Computed values

triclinic Rb$_2$U$_3$O$_{14}$Te$_2$ (space group #2) | r2SCAN | number of 5s electrons per tellurium atom in filled states 1.3 | Te 5s-band center vs. VBM (occupied states) -8.13 eV | number of 5p electrons per tellurium atom in filled states 1.9 | Te 5p-band center vs. VBM (occupied states) -4.16 eV | number of 2p electrons per oxygen atom in filled states 4.6 | O 2p-band center vs. VBM (occupied states) -2.38 eV
Sm3Zn11 (space group Immm) | r2SCAN | number of 5d electrons per samarium atom in filled states 3.1 | E$_F$-referenced center of mass of the occupied Sm 5d partial DOS -2.08 eV | number of 3d electrons per zinc atom in filled states 10 | E$_F$-referenced center of mass of the occupied Zn 3d partial DOS -7.45 eV